Calculated properties

1. TaLaN2O (No. 69), biaxial ε∥ = -0.75%, (001) plane: r2SCAN hole effective mass (harmonic mean over directions) 0.316 m_0, energy difference ΔE with respect to the unstrained lattice 2.166 meV per atom, average in-plane stress (σxx + σyy)/2 (tensile > 0) -3.293 GPa